Simulation summary

When the initial uptake of tricarbonyl(trimethylenemethane)ruthenium after the inhibitor acetic acid (100 Pa; a layer with a one-molecule gap in each cell wherever it stays) on wurtzite CoO(0001) with 5.7 bridging OH per nm² (a model of cobalt's native oxide) versus amorphous SiO2 with 4.1 OH per nm² (precursor at 10 Pa) is calculated with transition-state theory on optB88-vdW//r²SCAN+rVV10 (no better than guessing on published processes) (remark: r2SCAN+rVV10 missed its lab check on sticking probabilities; first steps on ideal surfaces, not a film's selectivity; one patch of a glass that a learned potential made; the reference surface relaxed to a lower form; the slab has a lower form; this approach missed its lab check on selectivity; this method nearly closes the oxide's gap; uptake on oxidised Co may be too high), the lg of the uptake rate on surface-oxidised Co relative to that on SiO$_{2}$, at 150 °C is -1.3.